DFT results

formula, symmetry, system, method, remark, E_form [eV atom⁻¹], experiment
C10H10Br2N2Pd, C2/m, -, LDA, doubtful: it includes the strain energy of another functional's geometry, -0.14, -
trigonal Hf3TiC2Te2, P-3m1, -, SevenNet-l3i5 (machine-learned potential), -, -0.84, -
trigonal NbMo2SiC4, P3m1, ordered P3m1 structure with 30% unlike-atom pairs, GGA-PBEsol, -, 0.29, -
rhombohedral C3H12AlN, R3m, -, rVV10, -, -0.16, -
monoclinic Ca2Au2Ga3Al, Cm, -, r²SCAN, -, -0.63, -
tetragonal MgMnSi, P4/nmm, -, GGA-PBEsol, -, -0.27, -
Rh3Ga, Fm-3m, -, LDA, doubtful, -0.12, -
L12 Ni3Ge, Pm-3m, -, HSE06, -, -0.25, formation enthalpy -117 kJ/mol
tetragonal Ba2Mg3Sb2O2, I4/mmm, -, GGA-PBEsol, -, -1.59, -
rhombohedral Zr3WSe6, R-3, -, LDA, doubtful: it includes the strain energy of another functional's geometry, -1.08, -
YScGe2O7, C2, -, r²SCAN, -, -2.84, -
Co3Ni5, P4/mmm, -, r²SCAN, -, -0.02, -
monoclinic Pb3ZnSe3Te, Pm, -, r2SCAN+rVV10+SOC, doubtful: it includes the strain energy of another functional's geometry, -0.40, -
TaPd4, I4/m, -, MACE-MPA-0 (machine-learned potential), -, -0.42, -
TaSn2S2Se4, Cm, -, r2SCAN+D3(BJ), -, -0.65, -
rhombohedral Rb2InBiI6, R3, -, HSE06, -, -1.05, -
K2Cu3Br5, C2/m, -, WC, doubtful: it includes the strain energy of another functional's geometry, -0.97, -
tetragonal Pd3Mg, I4/mmm, -, r²SCAN, -, -0.47, -
Zr2MoC2, P4/mbm, -, PET-OMAD-S (machine-learned potential), -, -0.47, -
monoclinic NbAg4, C2/m, -, GGA-PBEsol, -, 0.27, -
MnTeO3, P21/c, -, GGA-PBEsol, not the ground state, -1.18, -
orthorhombic InGa4AlP6, Pmm2, -, vdW-DF, doubtful: it includes the strain energy of another functional's geometry, -0.42, -
monoclinic ZrSnSSe3, Cm, -, rev-vdW-DF2, -, -0.85, -
monoclinic Sb2B2PAs3, Cm, -, SCAN+rVV10, doubtful: it includes the strain energy of another functional's geometry, 0.12, -